r²SCAN gives a neutral chlorine-site vacancy (13-fold site) in CaBa3F4Cl4 (No. 107) (24-atom cell) an avg. 1NN radial relaxation around the defect (+ outward, − inward) of -0.049 Å and a largest displacement of a host atom of 0.202 Å.